At the r2SCAN+U level, calcite-type VBO3 in R-3c shows a shear modulus of elasticity of 96 GPa and a tensile modulus of 250 GPa.

At the r2SCAN+U level, columbite-type nickel metavanadate(010) surface shows a surface formation energy of 0.72 J m⁻².